Computed values

AlGe3C3N [Pm] / mBJ / calculated Eg: 2.9 eV